{"compound": "Tl₂CO₃", "space_group": "C2/m", "system": "Oᵢ⁰ center, 36-atom supercell, referenced to the pure elements", "method": "r²SCAN", "E_form [eV]": 0.32}
{"compound": "Ga₂AlPAs₂", "space_group": "Imm2", "system": "(010) face, 5.9-Å-thick slab", "method": "r²SCAN", "⟨d_NN⟩ [angstrom]": 2.396, "film thickness (nucleus to nucleus) [angstrom]": 4.485, "min. internuclear distance [angstrom]": 2.345}
{"compound": "CuSnBiTe₃", "space_group": "P2₁/m", "system": "(110) face, 7.7-Å-thick slab", "method": "GGA-PBEsol", "calculated direct band gap [eV]": 0.731}
{"compound": "In₃GaAl₂P₆", "space_group": "Cm", "system": "V_P⁰ center (site 2 of 6), 36-atom supercell, referenced to the pure elements", "method": "GGA-PBEsol", "E_form [eV]": 3.02}
{"compound": "InAlGa3BP6", "space_group": "Cm", "method": "GGA-PBEsol", "orientationally averaged effective hole mass (harmonic average) [m0]": 0.241, "ΔH_mix relative to InGa₄BP₆ (Cm) and InAl₄BP₆ (Cm) [meV atom⁻¹]": -0.707}
{"compound": "Ti₂RhSi₂", "space_group": "P4/mbm", "system": "Ge_Si center, 1 of 12 replaced", "method": "r²SCAN", "unit cell dimension a [angstrom]": 6.124, "c-axis lattice parameter [angstrom]": 3.893, "average bond length at the dopant site (9 nearest neighbors) [angstrom]": 2.594, "ΔV_atom/V_atom [%]": 0.551}
{"compound": "Sc₇Te", "space_group": "Cmcm", "system": "Se_Te center, 1 of 4 replaced", "method": "r²SCAN", "ΔE_sub [eV]": -0.76}
{"compound": "WRhNi6", "space_group": "I4/mmm", "method": "LDA", "remark": "doubtful: it includes the strain energy of another functional's geometry", "formation energy [eV atom⁻¹]": -0.04}
{"compound": "VPt₂Pd₆", "space_group": "Fmmm", "system": "Vac_Pd⁰ center (next to 8 Pd, 2 Pt and 2 V), 27-atom supercell, referenced to the pure elements", "method": "HSE", "remark": "doubtful: it includes the strain energy of another functional's geometry", "E_form [eV]": 1.34}
{"compound": "YScZnIn", "space_group": "F-43m", "system": "neutral Y-on-Zn antisite, 32-atom cell", "method": "SG4", "N(E) within ~0.4 eV of E_F [states/eV per atom]": 0.890}
{"compound": "FeGaAl", "space_group": "I4mm", "method": "r²SCAN", "cell volume per atom [Å3/atom]": 12.5}
{"compound": "NbRuAu", "space_group": "Cmcm", "system": "(100) face, 7.6-Å-thick slab", "method": "r²SCAN", "surface energy σ [J/m^2]": 2.16}